Calculations on PbNi2Lu2 (space group #141) with r2SCAN+rVV10 yield a density of 11.61 g/cm^3, a ΔE vs. competing phases of 10 meV per atom, an E_coh of 4.94 eV/atom and a Fermi-level density of states of 0.52 per eV per atom.